DFT results

We ran HSE06 hybrid DFT on a pair made of a cadmium-for-gallium substitution and a nitrogen vacancy in wurtzite gallium mononitride (space group P6₃mc) (charge +1, spin 1/2, about Cs symmetry, nucleus: Ga with 4 N at 1.93 to 1.99 Å, 5.16 Å from the atom with the most spin) (remark: this charge is never the stable one; rough, as it's sensitive to the k-mesh; the isotropic part lacks core polarization) and found that its A_iso(⁶⁹Ga) is 21.8 MHz and its anisotropic part (A∥ − a_iso)/2 of the ⁶⁹Ga hyperfine interaction is 1.50 MHz. When a pair made of a sulfur-for-arsenic substitution and a gallium vacancy in ZB gallium monoarsenide (charge 0, spin 1, about Cs symmetry, nucleus: Ga with 4 As at 2.46 to 2.48 Å, 4.5 Å from the atom with the most spin, mean of 2 alike) is calculated with DD-PBE0 on HSE06 geometries (remark: the ground state is unsure; the isotropic part lacks core polarization), the A_iso(⁶⁹Ga) is 15.7 MHz and the anisotropic part (A∥ − a_iso)/2 of the ⁶⁹Ga hyperfine interaction is 4.73 MHz. When a pair made of a germanium-for-gallium substitution and an oxygen interstitial in β-gallium sesquioxide (space group C2/m) (charge 0, spin 1/2, on the Ga site with 4 O at a mean 1.84 Å, about C1 symmetry, nucleus: Ga with 6 O at 1.93 to 2.07 Å, 2.89 Å from the atom with the most spin) is calculated with PBEsol on HSE06 geometries (remark: this charge is never the stable one; the isotropic part lacks core polarization), the A_iso(⁶⁹Ga) is -21.4 MHz and the anisotropic part (A∥ − a_iso)/2 of the ⁶⁹Ga hyperfine interaction is -0.50 MHz.